DFT results

cleavage of adsorbed CH3C(CH2)(CH3)N into adsorbed CH3C(CH2)CH3 and one N adatom on the N-terminated (10-11) face of epsilon-TaN by rev-vdW-DF2 -> length of the breaking C-N bond in the transition state 2.24 Å, magnitude of the imaginary vibrational wavenumber at the saddle point, slab kept rigid 234 1/cm, transition-state net Bader charge of the adsorbate -1.41 e, zero-point energy correction to the forward activation energy -0.06 eV
reaction CN* → C* + N* on Si-terminated MnP-type RhSi(011) (axes b < a < c) by rev-vdW-DF2 (remark: the barrier may be too low, as DFT didn't follow the whole path) -> length of the breaking C-N bond in the transition state 2.20 Å, magnitude of the imaginary vibrational wavenumber at the saddle point, slab kept rigid 179 1/cm, transition-state net Bader charge of the adsorbate -1.91 e, zero-point energy correction to the forward activation energy -0.06 eV
scission of surface-bound CHNH2 into surface-bound NH2 and CH on Mo(110) by rev-vdW-DF2 -> length of the breaking C-N bond in the transition state 1.93 Å, magnitude of the imaginary vibrational wavenumber at the saddle point, slab kept rigid 491 1/cm, transition-state net Bader charge of the adsorbate -0.91 e, zero-point energy correction to the forward activation energy -0.08 eV
scission of surface-bound CHNH2 into surface-bound NH2 and CH on W(110) by rev-vdW-DF2 -> length of the breaking C-N bond in the transition state 1.90 Å, magnitude of the imaginary vibrational wavenumber at the saddle point, slab kept rigid 480 1/cm, transition-state net Bader charge of the adsorbate -0.94 e, zero-point energy correction to the forward activation energy -0.07 eV